{"compound": "rock-salt mercury(II) sulfide", "method": "LAK", "DOS near E_F (about ±0.2 eV) [states/eV per atom]": 0.349, "average Fermi velocity [10⁵ m/s]": 4.858}